Simulation summary

Calculations on Cu replacing La in hexagonal lanthanum oxide (space group P-3m1) (spin-polarized, total moment 1 μB at charge state +1 and 0 μB at charge state 0) with HISS (remark: it has rearranged away from the named sites; the same atoms are lower as another defect; the host itself traps this carrier about as well; this method missed its lab check) yield a (0/+) defect level above the top of the valence band of 1.23 eV and a (0/+) defect level below the bottom of the conduction band of 4.66 eV.

Calculations on one H2 molecule in non-crystalline HfAl2O5 with rev-vdW-DF2 on r2SCAN+rVV10 geometries (remark: not checked against measurements; a learned potential made the glass; for the intact gas, which may also react with the glass; may be too low, as a cell with no path isn't counted; in some cells one of the path's saddles is unconfirmed, so the barrier may be too low) yield a permeation energy barrier ΔE_perm (top of the easiest pathway through the glass, with the free gas as zero), median value for 4 cells of 1.77 eV and a median percolation barrier for diffusion through 4 glass cells, each measured from its deepest site of 1.46 eV.

With r2SCAN meta-GGA, we obtain for F on O's site next to N on O's site in rutile GeO2 (space group P42/mnm) (charge 0, C2v symmetry) a mean N–Ge distance (defect N to 3 Ge neighbours) of 1.821 Å, a smallest bond length r(F–Ge) at the defect centre of 1.971 Å and a total spin moment m_spin of 0 μB.

With r2SCAN on r2SCAN+rVV10 geometries, we obtain for a Cl atom (bonded to Cl, and to Ga of the surface) of intact adsorbed Cl2 on bare In0.5Ga0.5As(110) (coverage 0.69 per nm²) (remark: the alloy is an ordered stand-in; at best metastable, as a reacted form is lower) a ground-state Bader charge of Cl of -0.26 e.

With rev-vdW-DF2//r2SCAN+rVV10, we obtain for the reaction CoCl* + F* → Co vacancy + CoFCl(g) at a top Co atom (originally bonded to 5 F) on CoF2 surface with (110) orientation (1.25 nm^2 surface supercell) (remark: not checked against measurements; its electronic state is in doubt) an E_des of the etch product of 3.30 eV.

Calculations on the reaction Ir(EtCp)(chd)* → Ir(cyclo[CH2CHCHCHCHCH])(EtCp)* + H* on Ir(211) precovered with 7.7 O per nm² (1.82 nm² cell, chd: 1,3-cyclohexadiene) with harmonic transition-state theory on RPBE//rev-vdW-DF2 (remark: an adsorbate's ring lies on the surface, and has nearly left its metal; a lower path may have been missed; may be too fast, as any rise to the separated fragments isn't counted; the reactant is unbound in this method, so this means little) yield a log10 k_fwd (s⁻¹) at 200 °C of 11.6, a log10 k_fwd (s⁻¹) at 300 °C of 11.9 and a log10 k_fwd (s⁻¹) at 400 °C of 12.1.

Calculations on MeOH adsorbed on Si(111), with one OH on each top Si atom (molecularly adsorbed at 0.87 per nm²) with r2SCAN+rVV10 (remark: an idealized termination) yield a surface preparation energy (distortion to the adsorption geometry) of 0.27 eV, an adsorbate strain energy (distortion/interaction analysis) of 0.02 eV, an interaction energy (E_int) of the distorted fragments, adsorbate and surface of -1.09 eV, a nonlocal dispersion contribution to the adsorption energy of -0.13 eV, a change in zero-point energy upon adsorption of 0.06 eV and a highest harmonic wavenumber of the adsorbate of 3261 cm-1.

With HSE06 on r2SCAN geometries, we obtain for a Zn atom (bonded to 4 O at 2.00 to 2.02 Å) in non-crystalline In-Zn oxide of metal composition In:Zn = 2:1 (non-defective cell, melt-quench realization 8) (remark: such values missed their lab check; a learned potential made the glass) an electric quadrupole interaction constant C_Q(⁶⁷Zn) of 11.2 MHz.

With ωB97M-V//ωB97X-D3(BJ), we obtain for the gas-phase ligand exchange Pt(CH3)2(cod) + SiH3N(CH3)2 → Pt(N(CH3)2)(CH3)(cod) + SiH3CH3 (cod: 1,5-cyclooctadiene) an Eckart κ(T) for the highest transition state at T = 100 °C of 1, an Eckart κ(T) for the highest transition state at T = 200 °C of 1, an Eckart κ(T) for the highest transition state at T = 300 °C of 1 and an Eckart κ(T) for the highest transition state at T = 400 °C of 1.

With r2SCAN ΔSCF on r2SCAN+rVV10 geometries, we obtain for a surface Pt atom (bonded to H and 9 Pt; level with the adsorbate-free surface's top heavy atom; one of 6 alike) beside reacted B2H6 (split into B2H3 (on Pt) and 3 × H (on Pt)) on bare Pt(111) slab (adsorbed at a surface density of 0.94 × 10¹⁴ per cm²) (remark: its lab check passed, but had no case like this; other products may be lower) a BE(Pt 4f7/2) relative to the Fermi edge with single-line experimental calibration of 70.92 eV, a Pt 4f7/2 BE shift from the substrate signal of -0.14 eV, a Pt 4f7/2 CLS in the initial-state approximation, relative to the substrate peak of -0.35 eV and a final-state contribution to the Pt 4f7/2 core-level shift relative to the substrate peak of 0.21 eV.

With rev-vdW-DF2, we obtain for the reaction Ru(C6H6)(chd)* → Ru(C6H6)* + chd* on Ru(10-15) precovered with 1.2 chd per nm² (1.69 nm² cell, chd: 1,3-cyclohexadiene) (remark: this method missed its lab check on clean surfaces' barriers; DFT didn't follow the whole path; it binds differently on the clean surface) a transition-state energy relative to that on the clean surface, both referenced to the gas phase of 0.58 eV.

Calculations on gaseous VCl3(NHMe) (name: trichloro(methylamido)vanadium) with G0W0@ωB97X-D3(BJ)//ωB97X-D3(BJ) (remark: not checked against measurements) yield an ionization energy of occupied level 1, counted from the highest, degenerate levels grouped of 9.4 eV, an ionization energy of occupied level 2, counted from the highest, degenerate levels grouped of 10.3 eV, an ionization energy of occupied level 3, counted from the highest, degenerate levels grouped of 10.5 eV, an ionization energy of occupied level 4, counted from the highest, degenerate levels grouped of 11.3 eV, an ionization energy of occupied level 5, counted from the highest, degenerate levels grouped of 11.8 eV and an ionization energy of occupied level 6, counted from the highest, degenerate levels grouped of 12.1 eV.

Calculations on P on O's site in alpha-Al2O3 (space group R-3c) (charge 0, C2 symmetry, atom: the defect's P, with 4 Al as neighbours) with r2SCAN meta-GGA yield a largest wavenumber from the one-atom partial Hessian (rest of the lattice frozen) of 595 cm-1, an Einstein wavenumber along the intermediate principal axis (all other atoms fixed) of 499 cm-1 and an Einstein wavenumber along the softest principal axis (all other atoms fixed) of 288 cm-1.

Calculations on the reaction cyclo[CH2CH2CH2CHCH2CH2CHCH]* → cod* + H* on Al/Cu-terminated θ-CuAl2(101) (cod: 1,5-cyclooctadiene) with rev-vdW-DF2 (remark: this method missed its lab check; the barrier may be too low, as DFT didn't follow the whole path) yield an activation barrier relative to the adsorbed reactant of 1.35 eV.

With r2SCAN meta-GGA, we obtain for an O atom (bonded to 4 Zn; 2.48 Å from the defect) at an O vacancy with one H 2.2 Å away (charge -1; as H on metal; the missing O was bonded to 4 Zn; the metals nearest to the vacant site are Zn at 1.6 Å, Zn at 1.6 Å, Zn at 1.9 Å, Zn at 2.3 Å and Zn at 3.4 Å) in non-crystalline In-Zn oxide of metal composition In:Zn = 1:5 (remark: such values missed their lab check; a learned potential made the glass; it may ionize in a larger cell; metals trap two of the electrons, and in HSE06 such forms are almost never as stable as charge +1) a ¹⁷O quadrupolar coupling constant C_Q of -1.54 MHz and an electric-field-gradient (EFG) asymmetry η of 0.80.

With r2SCAN+rVV10, we obtain for the reaction PH3(g) → PH2* + H* (dissociative adsorption; PH2 goes to the Ga atom and H to the Sb atom) at two bonded surface atoms (bare Ga and bare Sb) on clean GaSb(110) (1.58 nm² cell) a net charge of the reacting Sb atom from Bader analysis of the transition state of -0.18 e, a net charge of the reacting Ga atom from Bader analysis of the transition state of 0.49 e, a net charge of the reacting P atom from Bader analysis of the transition state of 0.83 e and a net charge of the reacting H atom from Bader analysis of the transition state of -0.21 e.

Calculations on a defect pair of the H interstitial and a vacancy on the B sublattice in boron nitride (BN) (space group F-43m) (charge -1, spin 1/2, about Cs symmetry, nucleus: N with 3 B at 1.52 to 1.53 Å, with the most spin) with PBEsol on HSE06 geometries yield an isotropic hyperfine parameter A_iso of ¹⁴N of 28.4 MHz, a ¹⁴N dipolar HFCC A_dip (A∥ = A_iso + 2A_dip) of 25.0 MHz, a ¹⁴N NQCC of 1.07 MHz and a spin density integrated over the atom's Voronoi cell of 0.461 electrons.

Calculations on interstitial fluorine just below the silicon-terminated (10-12) surface of TaSi2 (4.9 F/nm² adlayer (5 per cell), weakest-bound atom placed in its most stable position 2.15 to 4.3 Å beneath the surface, all others adsorbed) with rev-vdW-DF2 (remark: this method missed its lab check on pure metals; a host atom moved far off its site) yield an energy with respect to surface-adsorbed F of 3.63 eV.

Calculations on Ge-Si bond breaking by F⁻(aq) in SiGe modeled as a Ge(SiH3)(OH)F-SiH3 cluster (3 added explicit waters, c(etchant) = 1 mol/L, associative path instead of the lowest path located) with ωB97M-V/SMD//B3LYP-D4 (remark: this method missed its lab check; rough, as a constrained structure stands in for a saddle; ωB97M-V's barriers for Ge and SiGe are far above those from measured etch rates) yield a Gibbs free energy barrier at 25 °C (largest rise from the reactants or any preceding minimum) of 128.5 kJ mol⁻¹.

With rev-vdW-DF2, we obtain for AlH(CH3)2* → AlH(CH3)* + CH3* on Ru-precovered, Al-terminated RuAl(100) (22.3 Ru/nm²) (cell cross-section 1.07 nm^2) (remark: the layer has a lower arrangement that the search missed; the program warned about an electronic state; the layer is metastable; further bonds break past the saddle) a ν‡ (magnitude of the imaginary frequency, fixed slab) of 107 cm-1, a q_Bader(ads) at the TS of 0.71 e and a zero-point energy correction to the forward activation energy of -0.03 eV.

With r2SCAN meta-GGA, we obtain for antipolar orthorhombic (Pbca) ZrO2 with Ge on 6.25% of the cation sites and Ti on 6.25% of the cation sites (stress-free, one quasi-random Zr28Ge2Ti2O64 cell) (remark: not checked against measurements; the polar phase is strongly distorted) a relative energy with respect to the ferroelectric Pca2_1 phase of 38.3 meV per formula unit.

With RPBE, we obtain for a single Bi adatom at a square-microfacet (A-type) step on the Co(0001) surface a minimum Co distance at the step's foot of 2.73 Å, a q_Bader at the step foot of 0.09 e and a Hirshfeld local magnetic moment magnitude at the bottom of the step of 0.13 μB.

With DFT (PBEsol), we obtain for the band of the O-C stretch of CH3 bonded to O (one mode per cell) at the reacting site after the step O-HfCl3* + MeOH → O-HfCl2(OMe)* + HCl (earlier: HfCl4 binds at O-H and loses Cl as HCl) on α-cristobalite SiO2(101) surface with 4.9 single silanol groups per nm² (supercell cross-section 1.6 nm²) (remark: the product may have lower forms) a mean bond length ⟨r⟩ of the stretching bonds of 1.417 Å.

With r2SCAN on HSE06 geometries, we obtain for a defect pair of Ti replacing Hf and F replacing O in ordered Hf0.5Zr0.5O2 (space group Pc) (polar orthorhombic phase, Hf and Zr in alternate (001) planes, charge 0, spin 1/2, on the O site with 2 Hf and 1 Zr at a mean 2.11 Å, about C1 symmetry, nucleus: O with 1 Ti at 2.08 Å, 2 Zr at 2.12 to 2.24 Å and 1 Hf at 2.22 Å, 2.08 Å from the atom with the most spin) a ¹⁷O CQ of -1.25 MHz and a spin density integrated over the atom's Voronoi cell of 0.002 electrons.

Calculations on S on Si's site in zinc-blende SiGe (space group F-43m) (an ordered alloy, charge +1, spin 1/2, about Td symmetry, nucleus: Ge with 4 Si at 2.39 to 2.40 Å, 3.93 Å from the atom with the most spin, mean of 12 alike) with DD-PBE0 on HSE06 geometries yield a spin density integrated over the atom's Voronoi cell of 0.002 electrons.

Calculations on a surface In atom (bonded to 5 O, and to O of the adsorbate; 1.5 Å below the adsorbate-free surface's top heavy atom; one of 2 alike) beside reacted HCOOH (split into CHO2 (on In) and H (on O)) on fluorinated (111) face of bixbyite-structured In2O3 carrying 3.4 bridging fluorine atoms per square nanometer (adsorbed at a surface density of 0.56 × 10¹⁴ per cm²) with r2SCAN+rVV10 (remark: other products may be lower) yield an In-O bond length (min) of 2.11 Å, a max. In-O bond distance of 2.30 Å and a r(In_surf–O_ads) of 2.21 Å.

Calculations on H3PO4-mediated Ga–Sb bond scission in the GaSb model cluster GaCl2(H2O)-SbH2 in water (extra explicit waters: 3, etchant: 1 M, path: new group binds to the metal first) with ωB97M-V/C-PCM//B3LYP-D4 (remark: this method missed its lab check; the change with temperature is unreliable; the metal has fewer neighbors than in many solids, so may react far more easily than its film; the metal may hold too few waters; ωB97M-V's barriers on metals are below measured ones) yield a common logarithm of the transition-state theory (TST) rate per bond per second in 1 molar etchant at 80 °C of -2.6 and a common logarithm of the transition-state theory (TST) rate per bond per second in 1 molar etchant at 160 °C of -0.8.

With HSE06 hybrid DFT, we obtain for P replacing S in zinc-blende ZnS (spin-polarized, total moment 0 μB at charge state +3 and 1 μB at charge state +2) (remark: it has rearranged away from the named sites; one charge is never the lowest (negative U)) a (2+/3+) defect level above the top of the valence band of 0.10 eV and a (2+/3+) defect level below the bottom of the conduction band of 3.28 eV.

With r2SCAN on r2SCAN+rVV10 geometries, we obtain for a surface Ni atom (bonded to 4 Si, and to N of the adsorbate; 0.4 Å above the adsorbate-free surface's top heavy atom) beside intact adsorbed Ta(NMe2)5 on bare NiSi(010), in the setting Pnma, whose b is the shortest axis (coverage 0.44 per nm²) (remark: the thin slab distorts; the surface is metastable, as it has a lower form; at best metastable, as a reacted form is lower) a ground-state Bader charge of Ni of -0.24 e and a Bader charge of Ni with the core hole (hole charge included) of 0.08 e.

With r2SCAN on r2SCAN+rVV10 geometries, we obtain for a W atom (bonded to 5 Cl, and to 2 Mo of the surface) of intact adsorbed WCl5 on bare Mo(110) slab (adsorbed at a surface density of 0.89 × 10¹⁴ per cm²) (remark: at best metastable, as a reacted form is lower) a ground-state Bader charge of W of 1.26 e, a Bader charge of W with the core hole (hole charge included) of 0.84 e and a core-hole-induced increase in the adsorbate's Bader electron count (overestimates CT) of 1.23.

Calculations on a Ga atom (bonded to 5 O; 2.69 Å from the defect) at interstitial H (charge +1; as a hydroxyl; nearest metals In at 2.6 Å, Ga at 2.7 Å, In at 2.7 Å, In at 2.8 Å and In at 2.8 Å) in amorphous In-Ga-Zn oxide (In:Ga:Zn = 3:1:1) with HSE06 on r2SCAN geometries (remark: such values missed their lab check; a learned potential made the glass) yield a ⁷¹Ga quadrupole coupling C_Q (eQV_zz/h) of 10.3 MHz.

With HSE06 on r2SCAN geometries, we obtain for a Zn atom (bonded to 4 O; 3.26 Å from the defect) at an O vacancy holding one H (charge -1; as H on metal; the missing O was bonded to 2 In and 2 Zn; nearest metals In at 1.4 Å, In at 2.3 Å, Zn at 2.4 Å, Zn at 3.1 Å and Zn at 3.1 Å) in amorphous In-Ga-Zn-O (In:Ga:Zn = 2:1:3) (remark: such values missed their lab check; a learned potential made the glass; it may ionize in a larger cell; metals trap two of the electrons, and in HSE06 such forms are almost never as stable as charge +1) an electric quadrupole interaction constant C_Q(⁶⁷Zn) of 31.8 MHz.